Calculated properties

When intermetallic V5RhGa2 in P-4m2, no. 115 is calculated with r²SCAN, the near-Fermi-level density of states (DOS, window half-width ≈ 0.2 eV) is 0.556 states/eV per atom.
When KCoSe2 in C2/c is calculated with GGA-PBEsol (remark: not the ground state), the near-Fermi-level density of states (DOS, window half-width ≈ 0.2 eV) is 0.871 states/eV per atom and the largest single-site spin moment (m_max) is 0.697 μ_B.
We ran GGA-PBEsol on Pt2Ir3Al5 in P4/mmm (on the lattice of Pt2Ni3Al5) and found that its near-Fermi-level density of states (DOS, window half-width ≈ 0.2 eV) is 0.395 states/eV per atom.
When intermetallic NbCo in R-3m, no. 166 is calculated with PBEsol+SOC, the near-Fermi-level density of states (DOS, window half-width ≈ 0.2 eV) is 1.386 states/eV per atom, the largest single-site spin moment (m_max) is 0.993 μ_B and the max. abs. orbital moment on a single atom is 0.081 μ_B.